formula  space group  system  method  remark  surface energy γ [J/m^2]  measured
tetragonal In$_5$As$_4$Sb (100) surface  I$\bar{4}$m2  6.6 Å thick layer  r2SCAN  doubtful: it includes the strain energy of another functional's geometry  0.57  -
ferroelectric orthorhombic HfO$_2$ (100) surface  -  7.9 Å thick layer  PBE  -  1.18  -
Ga  Cmce  (010) surface, 15.3 Å film  PBEsol  -  1.02  Ga (Cmce): mean surface energy 0.767 J/m² (283 to 293 K)
monoclinic HfZr$_2$N$_3$ (100) surface  P2$_1$/m  11.2 Å thick layer  PBE  -  2.42  -
orthorhombic PtNiSi$_2$ (010) surface  Pmc2$_1$  17.4 Å thick layer  PBEsol  -  2.33  -
zinc blende AlAs (110) surface  -  6.1 Å thick layer  PET-OMAD-S (machine-learned potential)  -  0.81  -
α-NiS (10$\bar{1}$0) surface  -  11.8 Å thick layer  PET-OMat-S (machine-learned potential)  -  0.45  -
FeB-type ZrSi (001) surface  -  10.6 Å thick layer  r2SCAN  -  2.39  -
rhombohedral YAlO$_3$ (11$\bar{2}$0) surface  R$\bar{3}$c  10.5 Å thick layer  SevenNet-0 (machine-learned potential)  -  1.19  -
orthorhombic WTa$_2$ (010) surface  Fmmm  4.6 Å thick layer  EAM (force field)  -  2.14  -
orthorhombic RbTlTe (010) surface  Pnma  10.2 Å thick layer  PBEsol  -  0.21  -
cubic MgIr$_2$Si (110) surface  Fm$\bar{3}$m  8.4 Å thick layer  r2SCAN  -  1.51  -